At the GGA-PBE level, Ge2SnTe3(010) surface (Cm) (4.3 Å thick film) shows a surface formation energy of 0.17 J m-2.
At the r2SCAN meta-GGA level, TaWC2 (P-6m2) shows a length of lattice vector a of 2.976 Å, a unit-cell edge length c of 5.717 Å, a mass density of 14.72 g/cm3, an average nearest-neighbour interatomic distance of 2.218 Å and a mean separation ⟨d⟩ between tungsten and its 6 closest neighbors of 2.200 Å.